DFT results

* gaseous SiCl3(NHtBu), name: (tert-butylamino)trichlorosilane: ωB97X-D3(BJ) net atomic charge of silicon in the Hirshfeld scheme 0.38 e, Hirshfeld (stockholder) charge of each Cl atom -0.12 e, Hirshfeld charge on the tert-butylamido ligand -0.04 e
* a Si dangling bond (backed by two Si and one O) near the interface of HfO2 on Si(001), 0.4 Å into the Si from interface 1, the upper (001) face of Si against HfO2, total charge +1, reaction: among the atoms of Si-H + H in a bond of the channel, a step that breaks Si-H, Si-O and Si-H and forms Si-Si, Si-H, O-H and Hf-O: HISS (remark: one path at one site in one model; a more direct path may be much lower; not checked against measurements) forward energy barrier 3.17 eV, activation energy of the reverse reaction 2.27 eV
* amorphous mixed oxide of indium, gallium and zinc in the atomic proportions 2:3:1, O atom (neighbours Ga at 1.90 Å (which has 3 O), Ga at 1.93 Å (5 O), In at 2.32 Å (3 O), In at 2.33 Å (5 O); 2.24 Å from the defect) at an O vacancy holding one H (charge -1; as H on metal; the missing O was bonded to 2 In and 1 Ga; nearest metals Ga at 1.8 Å, In at 2.2 Å, In at 2.2 Å, Ga at 3.4 Å and In at 3.5 Å): HSE06 ΔSCF on r2SCAN geometries (remark: not checked against measurements; a learned potential made the glass; it may ionize in a larger cell; metals trap two of the electrons, and in HSE06 such forms are almost never as stable as charge +1; includes a lasting rearrangement of the glass; without the cell's charged background, about 0.2 eV higher per unit of positive charge) ΔBE(O 1s) relative to the O mean in the defect-free film 0.48 eV
* cleavage of the Si-N bond in Si(NH<sub>2</sub>)<sub>3</sub>-N(SiH<sub>3</sub>)<sub>2</sub> (Si3N4 cluster model) by aqueous F⁻ in the presence of NH<sub>4</sub>⁺, 3 further explicit waters, etchant at 1 mol/L, its parts already together, associative path: r2SCAN-D4/SMD//B3LYP-D4 (remark: this method missed its lab check; the change with temperature is unreliable; probably overstates the barrier, as another protonated group would leave first; ωB97M-V's Si-N barriers are far below those from measured etch rates) common logarithm of the transition-state theory (TST) rate per bond per second with 1 molar pre-associated etchant at 80 °C 3.3
* extra Rh atom in FSG dielectric (SiOF) (7% F), charge +1, mean over cells: r2SCAN meta-GGA (remark: not checked against measurements; the glass is a bond-switching model) effective migration barrier over 10 Å, measured from the lowest site 0.57 eV
* the gas-phase ion-pair formation e⁻ + Te(SiMe3)2 → Te(SiMe3)⁻ + SiMe3⁺ + e⁻: CCSD(T)//ωB97X-D3(BJ) (remark: not checked against measurements) 0 K thermochemical threshold energy 6.98 eV
* CH<sub>2</sub>CHCHC* → CHCHCHC* + H* on Co/Si-terminated CoSi(100): RPBE//rev-vdW-DF2 (remark: not checked against measurements) Δ<sub>r</sub>E for separately adsorbed species 0.06 eV
* bimolecular gas-phase addition step H<sub>2</sub> + OsO<sub>4</sub> → OsO<sub>2</sub>(OH)<sub>2</sub>: ωB97X-D3(BJ) cleaved H-H bond distance in the product 3.01 Å, MBO of the cleaved H–H bond in the product 0.00, H-O distance (shorter new bond in the product) 0.97 Å, H-O Mayer bond order (shorter new bond in the product) 0.97, H-O distance (longer new bond in the product) 0.98 Å, H-O Mayer bond order (longer new bond in the product) 0.95
* Ge (germanium), substitutional Ti impurity (TiGe), in its lowest form at each charge: DD-r2SCAN ΔV<sub>rel</sub> (q = -1, E<sub>F</sub> = E<sub>V</sub>) 9.3 Å3, Ω<sub>rel</sub> for q = -1 with E<sub>F</sub> at the conduction-band minimum 1.6 Å3, lowest (most negative or least positive) strain derivative of the formation energy among defect orientations, (001) biaxial tension, charge state -1, Fermi level at the valence band maximum -70 meV/%, max. slope of formation energy vs. (001) biaxial tensile strain across orientational variants of the defect, q = -1, E<sub>F</sub> = VBM -29 meV/%, minimum ∂E<sub>form</sub>/∂ε over orientations, uniaxial tension along [110] with lateral relaxation, charge state -1, Fermi level at E<sub>v</sub> -34 meV/%, maximum strain derivative of the defect formation energy over orientations, uniaxial tension along [110], charge state -1, Fermi level at the VBM -14 meV/%
* the gas-phase dissociative ionization e⁻ + NClBr2 → NBr2 + Cl⁺ + 2 e⁻: r2SCAN-D4//ωB97X-D3(BJ) (remark: not checked against measurements) 0 K thermochemical threshold energy 14.46 eV
* Cu (copper) (Fm-3m), brittle cleavage along a (111) sheet of Ag solutes occupying Cu lattice sites, 4.52 Ag per nm² or 1 per 4 primitive cells of the plane, neutral cell, cut between atomic planes 2.06 Å apart: r2SCAN meta-GGA (remark: not checked against measurements) relaxed W<sub>sep</sub> (total for the two surfaces) 2.73 J/m²
* oxygen adatom on γ-phase TiAl(110) with Al as the outermost layer: r2SCAN+rVV10//rev-vdW-DF2 (remark: the same calculation in rev-vdW-DF2 missed its lab check; the slab's lower magnetic state isn't used) ΔE<sub>form</sub> (ref. H<sub>2</sub>O(g) and H<sub>2</sub>(g)) -2.08 eV
* the gas-phase ion-pair formation e⁻ + CrOCl3 → CrCl3⁺ + O⁻ + e⁻: ωB97M-V//ωB97X-D3(BJ) (remark: not checked against measurements; unsure, as CCSD(T) disagrees) 0 K thermochemical threshold energy 12.52 eV
* W substituting for Hf at the 180° domain wall on (100) in ferroelectric orthorhombic (Pca2_1) Hf<sub>0.5</sub>Zr<sub>0.5</sub>O<sub>2</sub>, with the tetragonal pattern reversed and the polar layers in register, cations ordered in planes that alternate along c, charge +2, defect at (0, 0, 0) of the non-polar parent's cell, one defect per 51 Å² of wall, wall moving with oxygen crossing the cation plane: PBEsol on r2SCAN+rVV10 geometries (remark: not checked against measurements) energy barrier for moving the defect-free domain wall over the same wall area 0.116 eV
* gas-phase dissociative ionization e⁻ + dmamp → (CH3)2NCH2C(CH3)2 + O⁺ + 2 e⁻, parent molecule: 1-dimethylamino-2-methyl-2-propoxyl radical: PBE0-D3(BJ)//ωB97X-D3(BJ) (remark: not checked against measurements) 0 K thermochemical threshold energy 17.75 eV
* alpha-aluminum(III) oxide (R-3c), vacancy-assisted diffusion of substitutional Si on Al sites, path: the lowest for long-range travel within one plane, charge -2: r2SCAN meta-GGA (remark: a rival form or path lies close; not checked against measurements) energy barrier to migration with the cell volume changed hydrostatically by -1.5% 2.370 eV, energy barrier to migration with the cell volume changed hydrostatically by +1.5% 2.153 eV, migration energy at -2% biaxial strain in the (001) plane 2.364 eV, migration energy at +2% biaxial strain in the (001) plane 2.059 eV, activation energy for migration in the most favorable orientation, uniaxially stressed along [100] to -1% strain 2.232 eV, activation energy for migration in the most favorable orientation, uniaxially stressed along [100] to +1% strain 2.168 eV
* reaction of [Zn(H<sub>2</sub>O)<sub>6</sub>]²⁺ with C<sub>2</sub>H<sub>4</sub>N<sub>4</sub> in water to give [Zn(C<sub>2</sub>H<sub>4</sub>N<sub>4</sub>)(H<sub>2</sub>O)<sub>5</sub>]²⁺ and H<sub>2</sub>O, ligand, in any protonation state: 3-amino-1,2,4-triazole: r2SCAN-D4/SMD//B3LYP-D4 with 12 explicit outer waters (remark: the same calculation in ωB97M-V/SMD missed its lab check; the method's mean absolute error on like measurements is 1.9 log units) log K for binding at 25 °C 3.2
* decomposition of adsorbed W(CH<sub>3</sub>)<sub>3</sub>(CH) to adsorbed W(CH<sub>3</sub>)<sub>3</sub> and adsorbed CH on the W(110) surface: rev-vdW-DF2 d<sub>TS</sub>(W-C), breaking bond 2.80 Å, imaginary frequency of the transition state (magnitude, rigid slab) 40 1/cm, q<sub>Bader</sub>(ads) at the TS -1.55 e, ΔZPE‡ (forward) 0.02 eV
* borophosphosilicate glass (BPSG) with 3 B and 2 P atoms per 14 Si atoms (Si<sub>28</sub>B<sub>6</sub>P<sub>4</sub>O<sub>75</sub> cell), reaction Si-O + H2 → Si-H + H-O of one molecule with one Si-O bond, mean over 3 typical bonds: r2SCAN+rVV10 (remark: barely checked against measurements; the glass is a bond-switching model; probably about 0.2 eV too low, to judge by coupled cluster on molecules; at some sites a higher saddle may lie on the way) TS energy (relative to the isolated molecule and bare glass) 2.65 eV, activation energy relative to the molecule's lowest-energy state next to the bond 2.58 eV
* reaction Mo((CH3)3CN)2* → Mo(CH3C(CH2)(CH3)N)((CH3)3CN)* + H* on Mo(110): harmonic transition-state theory on RPBE//rev-vdW-DF2 (remark: a ligand is bound by another atom than usual) log10(k<sub>f</sub>/s⁻¹) at 200 °C 5.6, log10(k<sub>f</sub>/s⁻¹) at 300 °C 6.8, log10(k<sub>f</sub>/s⁻¹) at 400 °C 7.6, log10(k<sub>rev</sub>/s⁻¹) at 300 °C, per site at unit coverages 1.6
* reaction of Si(NH<sub>2</sub>)<sub>2</sub>(SiH<sub>3</sub>)(NHSiH<sub>3</sub>) with H<sub>2</sub>O in water to give SiH<sub>3</sub>(NH<sub>2</sub>) and Si(OH)(NH<sub>2</sub>)<sub>2</sub>(SiH<sub>3</sub>), undissociated molecules at 1 mol/L in pure water, no explicit solvent: ωB97M-V/C-PCM//B3LYP-D4 (remark: checked against only a few measurements) free energy of reaction ΔG<sub>r</sub> (T = 25 °C) -43.3 kJ/mol
* PH3 adsorbed on bare Ir(111), coverage 0.98 per nm², intact: vdW-DF2 (remark: the same calculation in r2SCAN+rVV10 missed its lab check; at best metastable, as a reacted form is lower in r2SCAN+rVV10) energy of adsorption, negative when adsorption is favorable -1.34 eV
* clean silicon (001) 2×1 surface with SB steps of the rebonded type, reaction GeH2(g) → GeH2* (addition to dangling bonds; the Ge atom bridges the two sites) at two neighbouring rebonded atoms at a step's foot (bare Si and bare Si), 4.73 nm² cell: r2SCAN+rVV10 (remark: a structure isn't fully relaxed; the steps were kept buckled, though a level form with spins is lower in some methods) shorter of the two new Ge-Si bond distances in the product 2.47 Å, R_Ge–Si (product, longer of two bonds formed) 2.47 Å
* 4H-carborundum (P6<sub>3</sub>mc), C vacancy adjacent to B incorporated on the Si sublattice (VC–BSi), 4H polytype, charge +1, on the C site with 4 Si at 1.88 to 1.90 Å and the Si site with 4 C at 1.89 to 1.90 Å, atom: Si with 3 C at 1.86 to 1.87 Å, 1.9 Å from the defect: r2SCAN meta-GGA (remark: the vacancy's electrons may be shared out unevenly) Si Bader charge q (ground state) 2.17 e, Bader charge difference Δq of Si (defective minus pristine crystal) -0.57 e
* parallel bilayer of PtS2 sliding from AbC AbC to AbC BcA stacking, sites lettered from the bottom, anions in capitals: rev-vdW-DF2 (remark: not checked against measurements) a (fixed at the monolayer value) 3.547 Å
* Ga<sub>2</sub>O<sub>3</sub> in the amorphous state, O atom (neighbours Ga at 1.83 Å (which has 4 O), Ga at 1.92 Å (5 O), Ga at 1.93 Å (4 O)), defect-free, quenched sample 2, 1 eV broadening, energy scale calibrated to ZnO's measured peak: LAK with a full core hole on r2SCAN geometries (remark: not checked against measurements; a learned potential made the glass) X-ray absorption cross-section σ at O K-edge peak 1 of 4 1.16 Mb, peak absorption cross section at the oxygen K edge (2nd peak out of 4) 0.82 Mb, σ<sub>abs</sub> at the 3rd of 4 O K-edge peaks 0.99 Mb, O K-edge XAS peak cross-section (peak 4 of 4) 0.52 Mb
* gas-phase ligand exchange Ru(CH3)Cp(CO)2 + AlH3 → RuH(CH3)(CO)2 + AlH2Cp: PBE0-D3(BJ)//ωB97X-D3(BJ) (remark: not checked against measurements) enthalpy change of the reaction at 298 K 133.7 kJ/mol
* interstitial H near the interface of pseudomorphic Si<sub>0.5</sub>Ge<sub>0.5</sub> on Si(001), 6.8 Å into the Si from interface 1, bonded to 2 Si at charge +1, bonded to 1 Si at charge -1, Fermi level at the VBM of Si0.5Ge0.5, against H2 molecules: r2SCAN meta-GGA (remark: one site in one model; not checked against measurements) E<sub>form</sub>(q = +1) 1.55 eV, E<sub>form</sub>(q = 0) 1.68 eV, E<sub>form</sub>(q = -1) 1.69 eV
* gas-phase dissociation RhCp(CO)(N2)⁻ (in loosely held pieces) → RhCp(N2)⁻ + CO: ωB97M-V//ωB97X-D3(BJ) (remark: not checked against measurements) ΔE of dissociation at 0 K 1.54 eV
* Sc substituting for Al at the asymmetric 35.4° grain boundary (1 -4 1)/(-11 -4 5) (Σ27) in L12 Al3Sc, lowest arrangement found, 0.94 antisite atoms per nm²: PBEsol + Landauer transport (remark: the same calculation in r2SCAN missed its lab check on pure metals' clean boundaries) specific resistance (resistance × area) 1.77 fΩ m², mean electron reflection probability for incidence from the (1 -4 1) grain 50.9 %, mean electron reflection probability for incidence from the (-11 -4 5) grain 49.9 %, Landauer conductance per unit area 0.2844 ×10¹⁵ S/m²
* gaseous WS3, name: tungsten trisulfide: binary-encounter-Bethe (BEB) theory on Hartree-Fock orbitals with an ωB97M-V threshold (remark: not checked against measurements; Hartree-Fock's electronic state may differ from DFT's) peak value of the total electron ionisation cross-section Q<sub>ion</sub> 15.6 Å², E(σ<sub>max</sub>) for electron-impact ionization 61 eV
* the gas-phase dissociative ionization e⁻ + SiCl2(NHMe2) → SiCl2⁺ + HNMe2 + 2 e⁻: B2GP-PLYP-D3(BJ)//ωB97X-D3(BJ) (remark: not checked against measurements) 0 K thermochemical threshold energy 10.72 eV